Computed values

(0001) surface of α-Al₂O₃, hydroxylated with 15.3 bridging OH per nm², reaction O-H* + O-Al(OMe)2* → (O)2Al(OMe)* + MeOH (later ligand exchange; following O-H* + Al(OMe)3 → O-Al(OMe)2* + MeOH; the grafted Al is bonded to one O and two OH of the surface), calculated in a cell of 1.37 square nanometers; RPBE//r²SCAN+rVV10 (remark: r2SCAN+rVV10 missed its lab check on barriers); activation barrier: 0.37 eV; reverse barrier (from the adsorbed products): 0.68 eV; overall barrier (largest rise from any state to a later one, desorption included): 0.37 eV
scission of surface-bound Hf(NH₂)(HF)F into surface-bound Hf(NH₂)F and HF on the Hf/N termination of HfN(100); harmonic transition-state theory on r²SCAN+rVV10//rev-vdW-DF2 (remark: the same calculation in rev-vdW-DF2 missed its lab check on barriers; freeing the products takes more than this barrier; a reactant or product has no intact minimum); log10 of the forward rate constant in s⁻¹ (200 °C): 9.2; log10 of the forward rate constant in s⁻¹ (300 °C): 9.8; log10 of the forward rate constant in s⁻¹ (400 °C): 10.3
non-crystalline In-Zn oxide of metal composition In:Zn = 1:5, Zn atom (with a share of the trapped electrons; neighbours O at 1.98, 2.00 and 2.18 Å; nearest metal Zn at 2.46 Å; 1.67 Å from the defect) at an O vacancy (charge 0; the missing O was bonded to 4 Zn; nearest metals Zn at 1.7 Å, Zn at 1.7 Å, Zn at 1.8 Å, Zn at 2.4 Å and Zn at 3.2 Å); HSE06 ΔSCF on r²SCAN geometries (remark: not checked against measurements; a learned potential made the glass); core-level Zn 2p binding-energy shift (relative to its element's mean in the defect-free film): 0.27 eV
reaction HCOOH* + O* → HCOO* + OH* on Ru(0001) precovered with 5.9 O per nm², 1.02 nm² of surface per periodic cell; harmonic transition-state theory on optB88-vdW//rev-vdW-DF2 (remark: the same calculation in rev-vdW-DF2 missed its lab check on clean surfaces' barriers); log10 of the forward rate constant in s⁻¹ (200 °C, per site at unit coverages): 10.8; log10 of the forward rate constant in s⁻¹ (300 °C, per site at unit coverages): 11.2; log10 of the forward rate constant in s⁻¹ (400 °C, per site at unit coverages): 11.5; log10 of the backward rate constant in s⁻¹ (300 °C, per site at unit coverages): 8.5
fluorinated (001) surface of monoclinic HfO₂ with a bridging F coverage of 7.6 nm⁻², Hf atom (bonded to 3 N and 5 C, and to O and F of the surface) of intact adsorbed HfCp(NMe2)3, adsorption density 0.95 nm⁻²; r²SCAN+rVV10 (remark: one of several forms of this termination; the surface is metastable, as it has a lower form); shortest bond length Hf-N: 2.07 Å; longest bond length Hf-N: 2.41 Å; shortest bond length Hf-C: 2.51 Å; longest bond length Hf-C: 2.65 Å; bond length Hf-O (to the surface): 2.24 Å; bond length Hf-F (to the surface): 2.41 Å
Ni-Al compound NiAl (space group Pm-3m), V randomly substituted for Al, defect concentration 24% on the Al sublattice, 11.8 per 100 sites overall, FM starting configuration, frozen lattice, orientationally averaged; PBEsol + Kubo-Greenwood; residual resistivity of one spin channel alone (spin parallel to the starting moments): 260 μΩ cm; residual resistivity of one spin channel alone (spin antiparallel to the starting moments): 220 μΩ cm
amorphous phase of In-Ga-Zn-O with 10:1:1 cation stoichiometry, In atom (with a share of the trapped electrons; neighbours O at 2.12, 2.12 and 2.14 Å; nearest metal Ga at 2.69 Å; 2.64 Å from the defect) at interstitial H (charge -1; as a hydroxyl; nearest metals In at 2.6 Å, In at 2.6 Å, In at 2.8 Å, In at 2.9 Å and Zn at 2.9 Å); r²SCAN ΔSCF (remark: not checked against measurements; a learned potential made the glass; metals trap two of the electrons, and in HSE06 such forms are almost never as stable as charge +1; includes a lasting rearrangement of the glass; without the cell's charged background, about 0.2 eV higher per unit of positive charge); core-level In 3d binding-energy shift (relative to its element's mean in the defect-free film): -0.25 eV
α-cristobalite SiO2(101) with 4.9 single silanols per nm², band of the O-H stretch of OH bonded to Hf (the 3rd highest in wavenumber of 3 such; one mode per cell) at the reacting site after the step O-Hf(NEtMe)(OH)2* + H2O → O-Hf(OH)3* + HNEtMe (earlier: Hf(NEtMe)4 binds at O-H and loses NEtMe as HNEtMe, then H2O replaces the grafted group's NEtMe with OH, releasing HNEtMe (twice)), 1.6 nm² cell; r²SCAN+rVV10 (remark: not checked against measurements; the product may have lower forms); infrared intensity (per cell, field normal to the surface): 22 km/mol
the reaction NH3* + F* → NH2* + HF* on Ir(100); rev-vdW-DF2 (remark: this method missed its lab check; a lower minimum lies just before the saddle); activation barrier from the separately adsorbed reactants: 0.81 eV
monoclinic ZrO₂ (space group P2₁/c), Rh(Zr) defect, charge +2, spin 3/2, about C1 symmetry, nucleus: O with 3 Zr at 2.18 to 2.25 Å and 1 O at 2.49 Å, 2.87 Å from the atom with the most spin; hybrid DFT (HSE06) (remark: a lower, rearranged state exists); net p spin on the atom (in its PAW sphere): 0.658 electrons
non-crystalline In-Ga oxide of metal composition In:Ga = 3:1, O atom (bonded to 4 In; 3.62 Å from the defect) at an O vacancy holding one H (charge -1; as H on metal; the missing O was bonded to 4 In; nearest metals In at 1.7 Å, In at 2.3 Å, In at 2.4 Å, In at 2.7 Å and In at 3.2 Å); DFT (r2SCAN) (remark: such values missed their lab check; a learned potential made the glass; it may ionize in a larger cell; metals trap two of the electrons, and in HSE06 such forms are almost never as stable as charge +1); quadrupole coupling C_Q of ¹⁷O: 2.71 MHz; field-gradient asymmetry η: 0.29
(NH₂ + H)/Si(100)-(2×1) with one pair on every dimer and all pairs oriented alike along the row, band of the Hf-N stretch of N bonded to two C and Hf (mixed with the rock of CH3 bonded to C; rock of CH3 bonded to N; the higher in wavenumber of 2 such; 2 modes per cell) at the reacting site after the step N-H* + Hf(NEtMe)4 → N-Hf(NEtMe)3* + HNEtMe, cell covering 1.2 square nanometres; rev-vdW-DF2 (remark: the product may have lower forms); mean length of the stretching bonds: 2.075 Å
*SiH₂Br₂ → *SiH₂Br + *Br over Mo(321); optB88-vdW//rev-vdW-DF2 (remark: not checked against measurements); reaction energy (each species adsorbed separately): -3.11 eV
non-crystalline In-Ga oxide of metal composition In:Ga = 1:5, O atom (of those within 4 Å) whose 1s level changes most at an O vacancy (charge 0); DFT (r2SCAN) (remark: such values missed their lab check; a learned potential made the glass; some sites include a lasting rearrangement of the glass); size of the quadrupole coupling C_Q of ¹⁷O (mean over the 11 sites where it's bonded to 1 In and 2 Ga): 4.88 MHz
HfZrO4 (space group Pc), Sc on Hf's site next to a vacancy of O, an ordered alloy, in its lowest form at each charge; DFT (r2SCAN) (remark: its two charges lie on unlike sites or axes; not checked against measurements); transition level above valence band (0/-1): 3.49 eV; pressure coefficient of the transition level's height above the valence band (0/-1): -6 meV/GPa; pressure coefficient of the transition level's depth below the conduction band (0/-1): 19 meV/GPa
W-site Hf next to a Se-site O in an unsupported 2H-WSe₂ monolayer; hybrid DFT (HSE06) (remark: not checked against measurements); binding energy (positive if they attract) (between neutral defects): 0.53 eV